Calculated properties

At the r2SCAN+rVV10 level, kesterite copper zinc tin sulfide shows a D<sub>calc</sub> of 4.66 g/cm^3, a ΔE vs. competing phases of 4 meV atom⁻¹ and an E<sub>coh</sub> of 3.79 eV atom⁻¹. In the lab, Cu2ZnSnS4 (I-4) shows a density of 4.56 g/cm³ (kesterite).